Simulation summary

| Formula | Symmetry | Theory | Remark | Mean distance from La to its 6 nearest neighbours [Å] |
|---|---|---|---|---|
| scandium lanthanum iron oxide (ScLa2FeO6) | R-3 | DFT (PBEsol) | not the ground state | 2.565 |